The etch step (*CH2)SiF(CH3)2 + HF(g) → *CH3 + SiF2(CH3)2(g) (HF breaking the last Si-C back bond) on α-cristobalite SiO2 cut along the (101) plane and hydroxylated to 4.9 Q³ Si–OH groups per nm² (1.63 nm² supercell) was studied in transition-state theory on rev-vdW-DF2//r²SCAN+rVV10 (remark: r2SCAN+rVV10 missed its lab check on barriers), where its log10 of the rate of crossing the barrier in s⁻¹ (from the gas at 1 Torr, per free site, 25 °C) equals -15.7, its log10 of the rate of crossing the barrier in s⁻¹ (from the gas at 1 Torr, per free site, 250 °C) equals -7.7, its log10 of the rate of crossing the barrier in s⁻¹ (from the gas at 1 Torr, per free site, 600 °C) equals -3.4, its log10 of the rate constant of crossing the barrier in s⁻¹ (from the adsorbed state, 25 °C) equals -10.8, its log10 of the rate constant of crossing the barrier in s⁻¹ (from the adsorbed state, 250 °C) equals -0.8 and its log10 of the rate constant of crossing the barrier in s⁻¹ (from the adsorbed state, 600 °C) equals 4.5.

The ligand transfer F* + SiCl3(CH3) → Cl* + SiFCl2(CH3), which hands Cl to a top Hf atom (originally bonded to 5 F and 1 O) on non-crystalline HfO2 with 6.7 F atoms per square nanometre (surface unit cell of 1.19 nm²) was studied in transition-state theory on rev-vdW-DF2//r²SCAN+rVV10 (remark: r2SCAN+rVV10 missed its lab check on barriers; one patch of a glass that a learned potential made; the barrier may be largely the molecule's release from another site; the surface is metastable, as it has a lower form), where its log10 of the rate of crossing the barrier in s⁻¹ (from the gas at 1 Torr, per free site, 150 °C) equals -3.8, its log10 of the rate of crossing the barrier in s⁻¹ (from the gas at 1 Torr, per free site, 250 °C) equals -3.1, its log10 of the rate of crossing the barrier in s⁻¹ (from the gas at 1 Torr, per free site, 350 °C) equals -2.5, its log10 of the rate constant of crossing the barrier in s⁻¹ (from the adsorbed state, 150 °C) equals 1.9, its log10 of the rate constant of crossing the barrier in s⁻¹ (from the adsorbed state, 250 °C) equals 3.8 and its log10 of the rate constant of crossing the barrier in s⁻¹ (from the adsorbed state, 350 °C) equals 5.0.

The etch step HCl(g) → Cl (on 1 Ti) + H (on 1 O), with the surface's Ti-F formed (HCl splitting its H-Cl bond, starting over Ti and O) on fluorinated anatase TiO2(001), with 4.7 terminal F per nm² (1.28 nm² cell) was studied in transition-state theory on HSE06-D3(BJ)//r²SCAN+rVV10 (remark: not checked against measurements), where its log10 of the rate of crossing the barrier in s⁻¹ (from the gas at 1 Torr, per free site, 25 °C) equals 3.0, its log10 of the rate of crossing the barrier in s⁻¹ (from the gas at 1 Torr, per free site, 250 °C) equals 3.0, its log10 of the rate of crossing the barrier in s⁻¹ (from the gas at 1 Torr, per free site, 600 °C) equals 3.2 and its log10 of the rate constant of crossing the barrier in s⁻¹ (from the adsorbed state, 25 °C) equals 10.4.

The etch step Cl2(g) → Cl (on a further Si) + Cl (on a further Si), with the surface's Si-Si and Si-Si parted, and Si-H formed (the first reaction of Cl2 near the Ge-Si back bond of (*Si)GeCl3) on Si(111) terminated with one H per outermost Si atom (surface unit cell of 1.15 nm²) was studied in transition-state theory on HSE06-D3(BJ)//r²SCAN+rVV10 (remark: r2SCAN+rVV10 missed its lab check on barriers; another bond may react more easily; its electronic state is in doubt), where its log10 of the rate of crossing the barrier in s⁻¹ (from the gas at 1 Torr, per free site, 25 °C) equals -9.7, its log10 of the rate of crossing the barrier in s⁻¹ (from the gas at 1 Torr, per free site, 250 °C) equals -4.6, its log10 of the rate of crossing the barrier in s⁻¹ (from the gas at 1 Torr, per free site, 600 °C) equals -1.7, its log10 of the rate constant of crossing the barrier in s⁻¹ (from the adsorbed state, 25 °C) equals -4.1, its log10 of the rate constant of crossing the barrier in s⁻¹ (from the adsorbed state, 250 °C) equals 2.7 and its log10 of the rate constant of crossing the barrier in s⁻¹ (from the adsorbed state, 600 °C) equals 6.4.

Within transition-state theory on ωB97M-V//r²SCAN+rVV10, the ligand transfer F* + SiBr4 → Br* + SiFBr3, which hands Br to a top Al atom (originally bonded to 2 O and 2 F) on non-crystalline Al2O3 with 7.2 F atoms per square nanometre (surface unit cell of 1.11 nm²) (remark: r2SCAN+rVV10 missed its lab check on barriers; one patch of a glass that a learned potential made; the surface is metastable, as it has a lower form) is found to have a log10 of the rate of crossing the barrier in s⁻¹ (from the gas at 1 Torr, per free site, 150 °C) of -1.3, a log10 of the rate of crossing the barrier in s⁻¹ (from the gas at 1 Torr, per free site, 250 °C) of -1.0, a log10 of the rate of crossing the barrier in s⁻¹ (from the gas at 1 Torr, per free site, 350 °C) of -0.8, a log10 of the rate constant of crossing the barrier in s⁻¹ (from the adsorbed state, 150 °C) of 3.0, a log10 of the rate constant of crossing the barrier in s⁻¹ (from the adsorbed state, 250 °C) of 4.7 and a log10 of the rate constant of crossing the barrier in s⁻¹ (from the adsorbed state, 350 °C) of 5.8.

Within transition-state theory on rev-vdW-DF2//r²SCAN+rVV10, the reaction Si3H8(g) → SiH(SiH3)2* + H* (dissociative adsorption) at the two atoms of one dimer (bare Ge and bare Ge) on 2×1-reconstructed Ge(001), otherwise Cl-terminated (surface cell area 2.56 nm²) (remark: r2SCAN+rVV10 missed its lab check on barriers) is found to have a log10 of the rate of crossing the barrier in s⁻¹ (from the gas at 1 Torr, per free site, 300 °C) of 1.6, a log10 of the rate of crossing the barrier in s⁻¹ (from the gas at 1 Torr, per free site, 400 °C) of 1.5, a log10 of the rate of crossing the barrier in s⁻¹ (from the gas at 1 Torr, per free site, 500 °C) of 1.4, a log10 of the rate constant of crossing the barrier in s⁻¹ (from the adsorbed state, 300 °C) of 7.4, a log10 of the rate constant of crossing the barrier in s⁻¹ (from the adsorbed state, 400 °C) of 8.2 and a log10 of the rate constant of crossing the barrier in s⁻¹ (from the adsorbed state, 500 °C) of 8.8.

The reaction N2H4(g) + CH3* → N2H3* + CH4(g) (exchange with a surface group; the molecule's H atom bonds to the surface group's C atom, and the rest of the molecule stays on the surface) at a surface In atom on otherwise H-covered InN(0001) (H on three top atoms in four, a neighbouring In bears H, 1.30 nm² cell) was studied in transition-state theory on rev-vdW-DF2//r²SCAN+rVV10 (remark: not checked against measurements), where its log10 of the rate of crossing the barrier in s⁻¹ (from the gas at 1 Torr, per free site, 400 °C) equals 2.6, its log10 of the rate of crossing the barrier in s⁻¹ (from the gas at 1 Torr, per free site, 550 °C) equals 2.3, its log10 of the rate of crossing the barrier in s⁻¹ (from the gas at 1 Torr, per free site, 700 °C) equals 2.2, its log10 of the rate constant of crossing the barrier in s⁻¹ (from the adsorbed state, 400 °C) equals 3.9, its log10 of the rate constant of crossing the barrier in s⁻¹ (from the adsorbed state, 550 °C) equals 5.5 and its log10 of the rate constant of crossing the barrier in s⁻¹ (from the adsorbed state, 700 °C) equals 6.6.

The ligand transfer F* + BCl3 → Cl* + BFCl2, which hands Cl to the added Zr atom (originally bonded to 6 F) on β-ZrF4(100) bearing one additional ZrF4 unit (surface unit cell of 1.54 nm²) was studied in transition-state theory on RPBE//r²SCAN+rVV10 (remark: r2SCAN+rVV10 missed its lab check on barriers), where its log10 of the rate of crossing the barrier in s⁻¹ (from the gas at 1 Torr, per free site, 150 °C) equals -5.1, its log10 of the rate of crossing the barrier in s⁻¹ (from the gas at 1 Torr, per free site, 250 °C) equals -3.9 and its log10 of the rate of crossing the barrier in s⁻¹ (from the gas at 1 Torr, per free site, 350 °C) equals -3.1.

Within transition-state theory on HSE06-D3(BJ)//r²SCAN+rVV10, the reaction O-InCl2* + H2O → O-InCl(OH)* + HCl (co-reactant's ligand exchange; following O-H* + InCl3 → O-InCl2* + HCl; the grafted In is bonded to one O and one OH of the surface) on hydroxylated rutile SnO2(110), with 4.7 terminal OH and 4.7 bridging OH per nm² (1.29 nm² cell) (remark: r2SCAN+rVV10 missed its lab check on barriers; sensitive to the slab's thickness; the products lie above the transition state) is found to have a log10 of the rate of crossing the barrier in s⁻¹ (from the gas at 1 Torr, per free site, 200 °C) of 0.0, a log10 of the rate of crossing the barrier in s⁻¹ (from the gas at 1 Torr, per free site, 300 °C) of 0.3, a log10 of the rate of crossing the barrier in s⁻¹ (from the gas at 1 Torr, per free site, 400 °C) of 0.5, a log10 of the rate constant of crossing the barrier in s⁻¹ (from the adsorbed state, 100 °C) of -1.2, a log10 of the rate constant of crossing the barrier in s⁻¹ (from the adsorbed state, 200 °C) of 1.7 and a log10 of the rate constant of crossing the barrier in s⁻¹ (from the adsorbed state, 300 °C) of 3.6.

Within transition-state theory on RPBE//r²SCAN+rVV10, the reaction H(g) + NH2* → NH* + H2(g) (abstraction by a radical) at a surface Si atom on 3C-SiC(001)-2×1, otherwise covered with H (H on an adjacent Si, 1.52 nm² surface cell) (remark: r2SCAN+rVV10 missed its lab check on barriers) is found to have a log10 of the rate of crossing the barrier in s⁻¹ (from the gas at 1 Torr, per free site, 1100 °C) of 4.1, a log10 of the rate of crossing the barrier in s⁻¹ (from the gas at 1 Torr, per free site, 1350 °C) of 4.2 and a log10 of the rate of crossing the barrier in s⁻¹ (from the gas at 1 Torr, per free site, 1600 °C) of 4.4.

The reaction PH3(g) → PH2* + H* (dissociative adsorption) at two neighbouring top atoms (bare C and bare C) on otherwise H-passivated C(111) diamond surface (surface cell area 0.88 nm²) was studied in transition-state theory on RPBE//r²SCAN+rVV10 (remark: r2SCAN+rVV10 missed its lab check on barriers; a spin crossing wasn't calculated; a structure isn't fully relaxed; its electronic state is in doubt), where its log10 of the rate of crossing the barrier in s⁻¹ (from the gas at 1 Torr, per free site, 700 °C) equals 2.3, its log10 of the rate of crossing the barrier in s⁻¹ (from the gas at 1 Torr, per free site, 900 °C) equals 2.5 and its log10 of the rate of crossing the barrier in s⁻¹ (from the gas at 1 Torr, per free site, 1100 °C) equals 2.8.

Within transition-state theory on rev-vdW-DF2//r²SCAN+rVV10, the reaction N-H* + AlMe3 → N-AlMe2* + CH4 (first ligand exchange) on TiN(111) with a full monolayer of NH in the next-layer N positions (surface cell area 0.93 nm²) (remark: r2SCAN+rVV10 missed its lab check on barriers) is found to have a log10 of the rate of crossing the barrier in s⁻¹ (from the gas at 1 Torr, per free site, 100 °C) of 0.5, a log10 of the rate of crossing the barrier in s⁻¹ (from the gas at 1 Torr, per free site, 200 °C) of 0.0, a log10 of the rate of crossing the barrier in s⁻¹ (from the gas at 1 Torr, per free site, 300 °C) of -0.3, a log10 of the rate of crossing the barrier in s⁻¹ (from the gas at 1 Torr, per free site, 400 °C) of -0.5, a log10 of the rate constant of crossing the barrier in s⁻¹ (from the adsorbed state, 100 °C) of 4.8 and a log10 of the rate constant of crossing the barrier in s⁻¹ (from the adsorbed state, 200 °C) of 6.4.

Within transition-state theory on rev-vdW-DF2//r²SCAN+rVV10, the etch step CH3F(g) → CH3 (near the surface, with no covalent bond to it) + F (on 2 Mo) (CH3F breaking its C-F bond) on monolayer MoS2 with one in 16 top-layer S atoms missing (1.40 nm² supercell) (remark: not checked against measurements; its electronic state is in doubt) is found to have a log10 of the rate of crossing the barrier in s⁻¹ (from the gas at 1 Torr, per free site, 25 °C) of -8.2, a log10 of the rate of crossing the barrier in s⁻¹ (from the gas at 1 Torr, per free site, 250 °C) of -3.3, a log10 of the rate of crossing the barrier in s⁻¹ (from the gas at 1 Torr, per free site, 600 °C) of -0.4, a log10 of the rate constant of crossing the barrier in s⁻¹ (from the adsorbed state, 25 °C) of -2.4 and a log10 of the rate constant of crossing the barrier in s⁻¹ (from the adsorbed state, 250 °C) of 3.6.

The reaction WF6 → WF5* + F* (dissociative adsorption) on unpassivated InP(110) surface (surface cell area 1.47 nm²) was studied in transition-state theory on r²SCAN+rVV10 (remark: this method missed its lab check on barriers), where its log10 of the rate of crossing the barrier in s⁻¹ (from the gas at 1 Torr, per free site, 100 °C) equals 0.2, its log10 of the rate of crossing the barrier in s⁻¹ (from the gas at 1 Torr, per free site, 200 °C) equals 0.4, its log10 of the rate of crossing the barrier in s⁻¹ (from the gas at 1 Torr, per free site, 300 °C) equals 0.6, its log10 of the rate of crossing the barrier in s⁻¹ (from the gas at 1 Torr, per free site, 400 °C) equals 0.8, its log10 of the rate constant of crossing the barrier in s⁻¹ (from the adsorbed state, 100 °C) equals 1.1 and its log10 of the rate constant of crossing the barrier in s⁻¹ (from the adsorbed state, 200 °C) equals 3.6.

The etch step *Ga + *SbH2 + HF(g) → *Ga-F + SbH3(g) (HF turning SbH2 into SbH3; once the site has reacted with 2 HF) on bare GaSb(110) (1.58 nm² cell) was studied in transition-state theory on RPBE//r²SCAN+rVV10 (remark: not checked against measurements; a higher saddle may lie on the way; the reference surface relaxed to a lower form), where its log10 of the rate of crossing the barrier in s⁻¹ (from the gas at 1 Torr, per free site, 25 °C) equals -9.6, its log10 of the rate of crossing the barrier in s⁻¹ (from the gas at 1 Torr, per free site, 250 °C) equals -4.5, its log10 of the rate of crossing the barrier in s⁻¹ (from the gas at 1 Torr, per free site, 600 °C) equals -1.7, its log10 of the rate constant of crossing the barrier in s⁻¹ (from the adsorbed state, 25 °C) equals -3.1 and its log10 of the rate constant of crossing the barrier in s⁻¹ (from the adsorbed state, 250 °C) equals 3.3.

The etch step (*N)2(*NH)SiH + H2O(g) → (*N)2(*NH)Si(OH) + H2(g) (H2O replacing H) on β-Si3N4(0001) at 6.0 Si-H/nm² plus 6.0 NH/nm² (1.50 nm² supercell) was studied in transition-state theory on HSE06-D3(BJ)//r²SCAN+rVV10 (remark: r2SCAN+rVV10 missed its lab check on barriers), where its log10 of the rate of crossing the barrier in s⁻¹ (from the gas at 1 Torr, per free site, 25 °C) equals -20.9, its log10 of the rate of crossing the barrier in s⁻¹ (from the gas at 1 Torr, per free site, 250 °C) equals -11.4, its log10 of the rate of crossing the barrier in s⁻¹ (from the gas at 1 Torr, per free site, 600 °C) equals -6.2, its log10 of the rate constant of crossing the barrier in s⁻¹ (from the adsorbed state, 25 °C) equals -16.3, its log10 of the rate constant of crossing the barrier in s⁻¹ (from the adsorbed state, 250 °C) equals -4.5 and its log10 of the rate constant of crossing the barrier in s⁻¹ (from the adsorbed state, 600 °C) equals 1.7.

The reaction H2(g) → H* + H* (dissociative adsorption) at the two atoms of one dimer (bare As and bare As) on clean InAs(001) with the β2(2×4) reconstruction (for a top dimer in a 2.96 nm² periodic cell) was studied in transition-state theory on HSE06-D3(BJ)//r²SCAN+rVV10 (remark: r2SCAN+rVV10 missed its lab check on barriers), where its log10 of the rate of crossing the barrier in s⁻¹ (from the gas at 1 Torr, per free site, 400 °C) equals -11.7, its log10 of the rate of crossing the barrier in s⁻¹ (from the gas at 1 Torr, per free site, 550 °C) equals -8.7 and its log10 of the rate of crossing the barrier in s⁻¹ (from the gas at 1 Torr, per free site, 700 °C) equals -6.6.

Within transition-state theory on rev-vdW-DF2//r²SCAN+rVV10, the reaction OH* + H2O2 → OOH* + H2O (surface group's replacement) on hydroxylated β-Ga2O3(010), with 5.8 terminal OH and 5.8 bridging OH per nm² (1.37 nm² cell) (remark: not checked against measurements; the products lie above the transition state) is found to have a log10 of the rate of crossing the barrier in s⁻¹ (from the gas at 1 Torr, per free site, 400 °C) of 4.7, a log10 of the rate constant of crossing the barrier in s⁻¹ (from the adsorbed state, 100 °C) of 8.5, a log10 of the rate constant of crossing the barrier in s⁻¹ (from the adsorbed state, 200 °C) of 9.3, a log10 of the rate constant of crossing the barrier in s⁻¹ (from the adsorbed state, 300 °C) of 9.9 and a log10 of the rate constant of crossing the barrier in s⁻¹ (from the adsorbed state, 400 °C) of 10.3.

The etch step (*GeH)(*Si)2Si(OH) + HBr(g) → (*GeH)(*Si)SiBr(OH) + *SiH (HBr breaking the Si-Si back bond) on Si0.5Ge0.5(100): OH on each dimer Si, H on each dimer Ge, on alternate sides of the row (initial Si coordination: O at 1.66, Si at 2.35, Si at 2.37, Ge at 2.47 Å, lateral cell area 1.22 nm²) was studied in transition-state theory on HSE06-D3(BJ)//r²SCAN+rVV10 (remark: r2SCAN+rVV10 missed its lab check on barriers; a lower path may exist; one random arrangement of the alloy; other bonds change too), where its log10 of the rate of crossing the barrier in s⁻¹ (from the gas at 1 Torr, per free site, 25 °C) equals -14.2, its log10 of the rate of crossing the barrier in s⁻¹ (from the gas at 1 Torr, per free site, 250 °C) equals -7.0, its log10 of the rate of crossing the barrier in s⁻¹ (from the gas at 1 Torr, per free site, 600 °C) equals -3.0, its log10 of the rate constant of crossing the barrier in s⁻¹ (from the adsorbed state, 25 °C) equals -12.0, its log10 of the rate constant of crossing the barrier in s⁻¹ (from the adsorbed state, 250 °C) equals -1.4 and its log10 of the rate constant of crossing the barrier in s⁻¹ (from the adsorbed state, 600 °C) equals 4.2.

Within transition-state theory on r²SCAN+rVV10, the reaction H2 → H* + H* (dissociative adsorption) on unpassivated RuO2(110) surface (surface cell area 1.18 nm²) (remark: this method missed its lab check on barriers; r2SCAN+rVV10's magnetism here may be an artefact) is found to have a log10 of the rate of crossing the barrier in s⁻¹ (from the gas at 1 Torr, per free site, 100 °C) of 4.4, a log10 of the rate of crossing the barrier in s⁻¹ (from the gas at 1 Torr, per free site, 200 °C) of 4.2, a log10 of the rate of crossing the barrier in s⁻¹ (from the gas at 1 Torr, per free site, 300 °C) of 4.0, a log10 of the rate of crossing the barrier in s⁻¹ (from the gas at 1 Torr, per free site, 400 °C) of 3.9, a log10 of the rate constant of crossing the barrier in s⁻¹ (from the adsorbed state, 100 °C) of 8.1 and a log10 of the rate constant of crossing the barrier in s⁻¹ (from the adsorbed state, 200 °C) of 9.0.

Within transition-state theory on HSE06-D3(BJ)//r²SCAN+rVV10, the ligand transfer F* + SiCl2(CH3)2 → Cl* + SiFCl(CH3)2, which hands Cl to a top Ga atom (originally bonded to 5 F) on amorphous GaF3 (1.39 nm² cell) (remark: r2SCAN+rVV10 missed its lab check on barriers; one site of one small amorphous model) is found to have a log10 of the rate of crossing the barrier in s⁻¹ (from the gas at 1 Torr, per free site, 150 °C) of 2.3, a log10 of the rate of crossing the barrier in s⁻¹ (from the gas at 1 Torr, per free site, 250 °C) of 1.9, a log10 of the rate of crossing the barrier in s⁻¹ (from the gas at 1 Torr, per free site, 350 °C) of 1.6, a log10 of the rate constant of crossing the barrier in s⁻¹ (from the adsorbed state, 150 °C) of 8.7, a log10 of the rate constant of crossing the barrier in s⁻¹ (from the adsorbed state, 250 °C) of 9.4 and a log10 of the rate constant of crossing the barrier in s⁻¹ (from the adsorbed state, 350 °C) of 9.8.

The reaction NH3 → NH2* + H* (dissociative adsorption) on bare Au(111) surface (surface cell area 1.16 nm²) was studied in transition-state theory on rev-vdW-DF2//r²SCAN+rVV10 (remark: r2SCAN+rVV10 missed its lab check on barriers), where its log10 of the rate of crossing the barrier in s⁻¹ (from the gas at 1 Torr, per free site, 100 °C) equals -16.4, its log10 of the rate of crossing the barrier in s⁻¹ (from the gas at 1 Torr, per free site, 200 °C) equals -12.4, its log10 of the rate of crossing the barrier in s⁻¹ (from the gas at 1 Torr, per free site, 300 °C) equals -9.7, its log10 of the rate of crossing the barrier in s⁻¹ (from the gas at 1 Torr, per free site, 400 °C) equals -7.8, its log10 of the rate constant of crossing the barrier in s⁻¹ (from the adsorbed state, 100 °C) equals -13.7 and its log10 of the rate constant of crossing the barrier in s⁻¹ (from the adsorbed state, 200 °C) equals -8.3.

The etch step SF6(g) → F (on 1 W) + SF5 (on 1 O) (SF6 breaking its S-F bond) on clean monoclinic WO3(001) surface (surface unit cell of 1.08 nm²) was studied in transition-state theory on r²SCAN+rVV10 (remark: not checked against measurements; a lower path may exist), where its log10 of the rate of crossing the barrier in s⁻¹ (from the gas at 1 Torr, per free site, 25 °C) equals -33.7, its log10 of the rate of crossing the barrier in s⁻¹ (from the gas at 1 Torr, per free site, 250 °C) equals -18.3, its log10 of the rate of crossing the barrier in s⁻¹ (from the gas at 1 Torr, per free site, 600 °C) equals -9.9, its log10 of the rate constant of crossing the barrier in s⁻¹ (from the adsorbed state, 25 °C) equals -30.5, its log10 of the rate constant of crossing the barrier in s⁻¹ (from the adsorbed state, 250 °C) equals -12.1 and its log10 of the rate constant of crossing the barrier in s⁻¹ (from the adsorbed state, 600 °C) equals -2.3.

Within transition-state theory on RPBE//r²SCAN+rVV10, the reaction O-SiH(NMe2)2* + H2O → O-SiH(NMe2)(OH)* + HNMe2 (co-reactant's ligand exchange; following O-H* + SiH(NMe2)3 → O-SiH(NMe2)2* + HNMe2; the grafted Si is bonded to one O of the surface) on amorphous InGaZnO4 with 6.9 OH per nm² (1.16 nm² cell) (remark: r2SCAN+rVV10 missed its lab check on barriers; a higher saddle may lie on the way; one patch of a glass that a learned potential made; this method's largest rise lies between other states) is found to have a log10 of the rate of crossing the barrier in s⁻¹ (from the gas at 1 Torr, per free site, 100 °C) of 4.8, a log10 of the rate of crossing the barrier in s⁻¹ (from the gas at 1 Torr, per free site, 200 °C) of 4.2, a log10 of the rate of crossing the barrier in s⁻¹ (from the gas at 1 Torr, per free site, 300 °C) of 3.8, a log10 of the rate of crossing the barrier in s⁻¹ (from the gas at 1 Torr, per free site, 400 °C) of 3.6, a log10 of the rate constant of crossing the barrier in s⁻¹ (from the adsorbed state, 100 °C) of 11.7 and a log10 of the rate constant of crossing the barrier in s⁻¹ (from the adsorbed state, 200 °C) of 11.9.